Computed values

At the DFT (LDA) level, Al$_4$Ta$_3$C$_6$ in #166 (remark: doubtful: it includes the strain energy of another functional's geometry) shows an E$_{form}$ of -0.31 eV per atom.

At the DFT-PBEsol level, CdV$_2$SnO$_6$ in #146 shows an E$_{form}$ of -1.88 eV per atom.

At the LAK level, Pd2Pb3 in P-3m1 (remark: doubtful: it includes the strain energy of another functional's geometry) shows an E$_{form}$ of -0.02 eV per atom.

According to DFT-PBE, CdHgZn$_2$S$_4$ in #156 has an E$_{form}$ of -0.56 eV per atom.